At the HSE06 level, AlAuHfNi (10-10) (space group P-3m1, trigonal) (d_slab = 3.7 Å) (remark: doubtful: it includes the strain energy of another functional's geometry) shows a surface energy of 2.20 J/m2.
At the PBEsol+D3(BJ) level, ordered Ga0.75Al0.25As0.75Sb0.25 (11-20) (space group R3m, rhombohedral) (d_slab = 10.2 Å) (remark: doubtful: it includes the strain energy of another functional's geometry) shows a surface energy of 0.93 J/m2.
According to r2SCAN, the (010) surface of imiterite (Ag2HgS2) (space group P21/c) (11.8 Å film) has a surface energy of 0.50 J/m2.
According to HSE06, CNTaTi (11-20) (space group R3m, rhombohedral) (d_slab = 7.7 Å) (remark: doubtful: it includes the strain energy of another functional's geometry) has a surface energy of 3.19 J/m2.
According to rSCAN, the (11-20) surface of KLiTlSb (space group R3m) (9.4 Å film) (remark: doubtful: it includes the strain energy of another functional's geometry) has a surface energy of 0.35 J/m2.
At the EAM (force field) level, MgNi5 (100) (space group Cmmm, orthorhombic) (d_slab = 10.7 Å) shows a surface energy of 1.12 J/m2.
According to HSE06, CaNbRh2 (110) (space group P4/mmm, tetragonal) (d_slab = 6.7 Å) (remark: doubtful: it includes the strain energy of another functional's geometry) has a surface energy of 1.42 J/m2.
At the PET-OMat-S (machine-learned potential) level, CoCu2Ni2 (10-10) (space group P-3m1, trigonal) (d_slab = 8.6 Å) shows a surface energy of 2.16 J/m2.